With r²SCAN, we obtain for orthorhombic La3AlO6 (Cmc2_1) an elastic constant (C44) of 51.4 GPa, an elastic constant (C55) of 45.0 GPa and an elastic constant (C66) of 35.0 GPa.
Calculations on monoclinic CeNbO4 (C2/c) (evaluated at temperature T = 300 K) with r2SCAN+U yield a frequency below which heat is carried in 100 nm grains (50%) of 83 cm-1 and a frequency below which heat is carried in 100 nm grains (90%) of 368 cm-1.